formula; space group; system; theory; remark; result; expt.
RuCo₂NiAl₄; P4/mmm, #123; -; hybrid DFT (HSE06); doubtful; atomic volume 12 Å^3/atom; -
Na₂LiRh₃S₆; R-3, #148; -; r2SCAN+rVV10; doubtful: it includes the strain energy of another functional's geometry; ΔE_mix vs. P-3m1 LiRhS₂ and P-3m1 NaRhS₂ 12.91 meV atom⁻¹; -
GaAl₂As₂Sb(010) surface; Imm2, #44; slab thickness = 6.2 Å; hybrid DFT (HSE06); -; IP 5.0 eV; -
Sr₃MgIn(010) surface; Cmcm, #63; slab thickness = 11.0 Å; hybrid DFT (HSE06); doubtful: it includes the strain energy of another functional's geometry; surface energy γ 0.3 J/m^2; -
RhNiCu2; C2/m; (010) surface, 6.4 Å film; hybrid DFT (HSE06); doubtful: it includes the strain energy of another functional's geometry; surface energy γ 1.3 J/m^2; -
SrSiO₃ (strontium metasilicate); Pna2₁, #33; (010) surface, slab thickness = 11.3 Å; HLE17; -; IP 6.9 eV; -
GeP (germanium phosphide); -; As substitutional on P in a sheet, site fraction 1/18; DFT (LDA); -; IP 5.9 eV; -
Sc₂Ta₃C₄; C2/m, #12; -; DFT-PBEsol; -; atomic volume 13 Å^3/atom; -
In₂Al₃P₂As₃; Cm, #8; Te substitutional on P (next to 4 Al), site fraction 1/6; DFT (r2SCAN); -; "cell parameter a 7.145 angstrom; unit-cell parameter b 4.107 angstrom; unit-cell edge length c 16.93 angstrom; average distance from the impurity site to the 4 nearest atoms 2.739 angstrom; relative change in volume per atom 2.619 %"; -
Nb4AlC3; P63/mmc; Sn substituting for Al, 25% Sn; HSE12s; -; near-Fermi-level density of states (DOS, window half-width ≈ 0.4 eV) 0.279 states/eV per atom; -
MnRh2Ga; Fm-3m; (110) surface, 8.4 Å film; DFT-PBEsol; -; net spin moment 1.0 μ_B/atom; -
Mg₂RhAl₃; P6₃/mmc, #194; neutral Al-on-Rh antisite, 36-atom host supercell; DFT-PBEsol; -; near-Fermi-level density of states (DOS, window half-width ≈ 0.4 eV) 0.342 states/eV per atom; -
Ba₂AgCuO₄; P4/mmm, #123; -; DFT (LDA); -; "elastic stiffness c33 160.8 GPa; elastic stiffness c44 56.10 GPa; ω_max(Γ) of the simulation cell 506.2 1/cm; Poisson's ratio from the Hill-averaged bulk and shear moduli 0.272; longitudinal sound velocity vl (polycrystalline) 5.425 km s⁻¹; transverse acoustic velocity vT in polycrystalline form 3.038 km s⁻¹"; -
chalcopyrite magnesium germanium phosphide; -; Rh substitutional on Mg, 25% Rh doping; hybrid DFT (HSE06); -; "computed largest spacing between adjacent energy levels near the Fermi level 0.293 eV; computed energy gap between occupied and unoccupied states 0.000 eV"; undoped MgGeP2 (sphalerite, F-43m): band gap 2.0 eV
Mg₂ZnN₂(110) surface; I4/mmm, #139; slab thickness = 8.8 Å; r2SCAN+D3(BJ)-ATM; -; EA 3.2 eV; -
hexagonal iron germanide; -; Re substitutional on Ge (site 2 of 2), site fraction 1/18; PET-OMat-S (machine-learned potential); -; energy of substitution 1.9 eV; -
Co₃PdNi₃(100) surface; I4mm, #107; slab thickness = 3.8 Å; MACE-MPA-0 (machine-learned potential); -; surface energy γ 2.2 J/m^2; -
NbV₂Ru₆Zn₃; Immm, #71; -; DFT-PBEsol; -; "near-Fermi-level density of states (DOS, window half-width ≈ 0.4 eV) 0.819 states/eV per atom; Hill-averaged shear modulus GH 86.24 GPa; E_VRH 232.0 GPa; ω_max(Γ) of the simulation cell 264.6 1/cm; ΔE_mix vs. Fm-3m NbRu₂Zn and Fm-3m VRu₂Zn 4.684 meV atom⁻¹; Poisson's ratio from the Hill-averaged bulk and shear moduli 0.345"; -
In₂GaAlTe₄(100) surface; C2, #5; slab thickness = 17.6 Å; WC; doubtful: it includes the strain energy of another functional's geometry; surface energy γ 0.3 J/m^2; -
Ti₄GeSi(101) surface; P4/mcc, #124; slab thickness = 3.9 Å; N12; -; near-Fermi-level density of states (DOS, window half-width ≈ 0.2 eV) 1.524 states/eV per atom; -
Ni31Si12; P321; neutral Si vacancy (site 5 of 5), 43-atom cell; AM05; -; near-Fermi-level density of states (DOS, window half-width ≈ 0.4 eV) 0.754 states/eV per atom; -
Hf₃PtCu₂Zn₃(10-10) surface; P-62m, #189; slab thickness = 17.7 Å; DFT-PBEsol; -; near-Fermi-level density of states (DOS, window half-width ≈ 0.2 eV) 0.868 states/eV per atom; -
WMoPd₄; P4/mmm, #123; Nb substitutional on W, site fraction 1/9; hybrid DFT (HSE06); -; near-Fermi-level density of states (DOS, window half-width ≈ 0.4 eV) 0.584 states/eV per atom; -
Zr₄C₃O; Cmmm, #65; -; DFT (LDA); -; near-Fermi-level density of states (DOS, window half-width ≈ 0.4 eV) 0.267 states/eV per atom; -